DFT results

AlHf4Ge7 [C2], Si_Al defect, substitution level 1/4; r²SCAN; a-axis length 5.328 Å; b-axis length 5.325 Å; c 15.16 Å; avg. dopant–NN distance (12 neighbors) 2.963 Å; relative variation of the volume per atom -0.077 %